Calculated properties

Crystal, Symmetry, Theory, Superconducting gap Δ [meV], London magnetic penetration depth [nm], SC coherence length (ξ) [nm], γ (with electron-phonon mass enhancement) [mJ/(K² mol of formula units)], sum of the spin-up and spin-down DOS at the Fermi energy [per eV per atom], Plasma frequency [eV]
Ti4WIr3 intermetallic, I4/mmm, r2SCAN, 0.093, 60, 640, 14, 0.52, 3.9